Q: What does PBE0-D3(BJ) give for gaseous Sr(NMe2)2?
A: The permanent dipole moment is 4.96 D, the HOMO level is -4.64 eV, the computed ΔE_HOMO-LUMO is 3.20 eV, the E_ZPE is 415.9 kJ mol⁻¹, the standard absolute molar entropy, 298 K is 439 J/(mol K) and the harmonic wavenumber of the strongest infrared band is 2901 cm^-1.

Task: estimate the PBE0-D3(BJ) result for gaseous [ZrMe4]2.
Answer: permanent dipole moment 2.28 D, HOMO level -7.02 eV, computed ΔE_HOMO-LUMO 5.64 eV, E_ZPE 723.4 kJ mol⁻¹, standard absolute molar entropy, 298 K 659 J/(mol K) and harmonic wavenumber of the strongest infrared band 533 cm^-1

Task: estimate the scalar-relativistic r²SCAN result for a pair of neutral Te and Re atoms in vacuum (lowest electronic state located, positive if the negative end points away from Re).
Answer: μ(R = 0.9 Å) -3.10 D, μ(R = 1 Å) -2.35 D, μ(R = 1.1 Å) -1.63 D, μ(R = 1.2 Å) -1.19 D, μ(R = 1.3 Å) -1.95 D and μ(R = 1.4 Å) -1.35 D

Task: estimate the ωB97M-V without VV10//ωB97X-D3(BJ) result for gaseous Ag(OH) (name: hydroxosilver).
Answer: total dipole moment 4.91 D

Q: What does ωB97M-V without VV10//ωB97X-D3(BJ) give for gaseous AuO (name: gold monoxide)?
A: The total dipole moment is 3.86 D.

Q: What does ωB97M-V without VV10//ωB97X-D3(BJ) give for gaseous PbH (name: lead monohydride)?
A: The total dipole moment is 1.06 D.

Q: What does PBE0-D3(BJ) give for gaseous MgCp(CF3)?
A: The permanent dipole moment is 3.93 D, the HOMO level is -7.44 eV, the computed ΔE_HOMO-LUMO is 6.73 eV, the E_ZPE is 253.9 kJ mol⁻¹, the standard absolute molar entropy, 298 K is 416 J/(mol K) and the harmonic wavenumber of the strongest infrared band is 1021 cm^-1.

Q: What does PBE0-D3(BJ) give for gaseous BF3(NH2Me)?
A: The permanent dipole moment is 6.24 D, the HOMO level is -10.03 eV, the computed ΔE_HOMO-LUMO is 9.28 eV, the E_ZPE is 214.3 kJ mol⁻¹, the standard absolute molar entropy, 298 K is 335 J/(mol K) and the harmonic wavenumber of the strongest infrared band is 914 cm^-1.

Q: What does ωB97M-V without VV10//ωB97X-D3(BJ) give for gaseous Cr(CO)4 (name: tetracarbonylchromium)?
A: The total dipole moment is 3.87 D.

Task: estimate the ωB97X-D3(BJ) result for gaseous W(OSi(OSiH3)3)Cl4.
Answer: permanent dipole moment 2.88 D

Q: What does rev-vdW-DF2 give for gaseous Zr(C5H4Me)2Cl2 (from the crystal with space group Pnma, 4 formula units per primitive cell, hypothetical packing copied from the Hf analogue)?
A: The total dipole moment is 3.82 D, the average length of the Zr–Cl bonds is 2.433 Å and the average length of the Zr–C bonds is 2.530 Å.

Task: estimate the ωB97M-V without VV10//ωB97X-D3(BJ) result for gaseous Zn(OH) (name: hydroxozinc).
Answer: total dipole moment 1.98 D

Q: What does ωB97X-D3(BJ) give for gaseous Rh(SiH2Cl)(acac)Cl (acac: acetylacetonate)?
A: The permanent dipole moment is 6.02 D.

Q: What does ωB97M-V without VV10//ωB97X-D3(BJ) give for gaseous SnH2Br (name: bromodihydridotin)?
A: The total dipole moment is 2.23 D.

Task: estimate the ωB97X-D3(BJ) result for gaseous IrH(PF3)3.
Answer: permanent dipole moment 0.33 D

Q: What does PBE0-D3(BJ) give for gaseous Hf(OMe)4(C2H4)?
A: The permanent dipole moment is 0.53 D, the HOMO level is -7.42 eV, the computed ΔE_HOMO-LUMO is 7.19 eV, the E_ZPE is 569.7 kJ mol⁻¹, the standard absolute molar entropy, 298 K is 646 J/(mol K) and the harmonic wavenumber of the strongest infrared band is 1231 cm^-1.

Task: estimate the ωB97X-D3(BJ) result for gaseous Si(CH3)3(OC6H5).
Answer: permanent dipole moment 1.30 D

Task: estimate the ωB97M-V without VV10//ωB97X-D3(BJ) result for gaseous SiCl3(OCH2CF3) (name: trichloro(2,2,2-trifluoroethoxy)silane).
Answer: total dipole moment 1.67 D

Task: estimate the PBE0-D3(BJ) result for gaseous GeCl3(NCO).
Answer: permanent dipole moment 0.61 D, HOMO level -9.38 eV, computed ΔE_HOMO-LUMO 7.09 eV, E_ZPE 47.5 kJ mol⁻¹, standard absolute molar entropy, 298 K 407 J/(mol K) and harmonic wavenumber of the strongest infrared band 2363 cm^-1

Q: What does PBE0-D3(BJ) give for gaseous W(SiMe3)F5?
A: The permanent dipole moment is 3.10 D, the HOMO level is -7.75 eV, the computed ΔE_HOMO-LUMO is 4.29 eV, the E_ZPE is 324.3 kJ mol⁻¹, the standard absolute molar entropy, 298 K is 516 J/(mol K) and the harmonic wavenumber of the strongest infrared band is 858 cm^-1.

Task: estimate the scalar-relativistic r²SCAN result for a pair of neutral Ar and Ta atoms in vacuum (lowest electronic state located, positive if the negative end points away from Ta).
Answer: μ(R = 2.2 Å) -1.90 D, μ(R = 2.4 Å) -2.47 D, μ(R = 2.6 Å) -2.23 D, μ(R = 2.8 Å) -1.86 D, μ(R = 3 Å) -1.46 D and μ(R = 3.25 Å) -1.02 D

Q: What does scalar-relativistic r²SCAN give for a pair of neutral Cu and As atoms in vacuum (lowest electronic state located, positive if the negative end points away from As)?
A: The μ(R = 0.6 Å) is 1.80 D, the μ(R = 0.7 Å) is 1.05 D, the μ(R = 0.8 Å) is -0.28 D, the μ(R = 0.9 Å) is -1.62 D, the μ(R = 1 Å) is 0.28 D and the μ(R = 1.1 Å) is -0.20 D.

Q: What does scalar-relativistic r²SCAN give for an isolated pair of neutral S and Ni atoms (lowest electronic state found, positive if the Ni end is positive)?
A: The μ(R = 0.5 Å) is 0.27 D, the μ(R = 0.6 Å) is 3.55 D, the μ(R = 0.7 Å) is 4.92 D, the μ(R = 0.8 Å) is 3.81 D, the μ(R = 0.9 Å) is 3.12 D and the μ(R = 1 Å) is 0.98 D.

Task: estimate the ωB97X-V result for gaseous RuH(C2H5)(CO)2.
Answer: permanent dipole moment 3.07 D